{"formula": "molybdenum thermal ALD on Mo(110), precursor MoF5, second reactant NH3, third reactant H2", "case": "doses: 10 Pa for 2 s then 100 Pa for 10 s then 100 Pa for 10 s, with 5 s purges", "xc": "a mean-field microkinetic model on RPBE//rev-vdW-DF2 (worse than guessing on published processes)", "remark": "this model missed its lab check; self-limited growth", "net Mo GPC at 300 °C [atoms/nm²]": 1.2, "net Mo GPC at 400 °C [atoms/nm²]": 0.94}
{"formula": "Mg-Mo co-doped wurtzite AlN with 25% Mg and 8.33% Mo on the cation sites", "case": "stress-free, one Al32Mg12Mo4N48 SQS, homogeneous ferroelectric reversal along the path through the layered-hexagonal nonpolar reference", "xc": "DFT-LDA", "remark": "not checked against measurements; an electronic state is unsure; a structure wasn't relaxed in its final electronic state; sensitive to the k-mesh or electronic state", "energy barrier for polarization reversal [meV per formula unit]": 72.6, "ΔE between final and initial polarization states, E_final − E_initial, with dopants kept on their original sites [meV per formula unit]": 22.2}